crystal	space group	theory	formation energy [eV per atom]
AuPt5	P4/mmm, no. 123	MS-B86bl	0.03